Simulation summary

crystal & space group & system & method & remark & cell spin magnetic moment [μB] & maximum atom-resolved spin moment [μB] \\
\hline
ilmenite-type LiNbO3 & R-3 & Al substituting for Li, 1 in 8 & MS0 & - & 2 & 0.277 \\
InNbO₄ & No. 13 & lead at the niobium position, 1 out of 4 & r2SCAN+rVV10 & - & 1 & 0.133 \\
langasite-type Ba₃Ga₃Si₂TaO₁₄ & - & germanium at the gallium position, 1 out of 6 & PBEsol & - & 1 & 0.172 \\
Pb2AlNbO6 & Fm-3m & Bi substituting for Pb, 1 in 8 & r2SCAN & - & 1 & 0.435 \\
vacancy-ordered double perovskite Cs₂ZrCl₆ & - & neutral native zirconium interstitial, 36-atom host supercell & r2SCAN & doubtful: the moment doesn't fit the electron count, so bands are partly filled on this k-mesh & 2.496 & 1.320 \\
In₅GaP₃Sb₃ & No. 156 & tin at the antimony position (site 1 of 3), 1 out of 9 & HSE06 & doubtful & 0.492 & 0.116 \\
wurtzite InN & P63mc & Mn substituting for In, 1 in 18 & PBEsol & doubtful: the moment doesn't fit the electron count, so bands are partly filled on this k-mesh & 3.482 & 2.757 \\
SiGe & P-6m2 & As substituting for Ge (site 1 of 3), 1 in 24 & optB88-vdW & doubtful: the moment doesn't fit the electron count, so bands are partly filled on this k-mesh & 0.557 & 0.021 \\
ZnMn₂SnO₆ & No. 146 & nitrogen at the oxygen position (3-fold site), 1 out of 24 & r2SCAN+rVV10 & - & 31 & 4.037 \\
TlGeVCl₆ & No. 149 & neutral native vanadium interstitial, 27-atom host supercell & r2SCAN & - & 11 & 2.451 \\
PbTi₃O₇ & No. 11 & silver at the lead position, 1 out of 4 & optB86b-vdW & - & 0.998 & 0.379 \\
CuSiF6 & P-1 & neutral F vacancy (site 1 of 3), 32-atom cell & r2SCAN & doubtful: the moment doesn't fit the electron count, so bands are partly filled on this k-mesh & 1.764 & 0.721 \\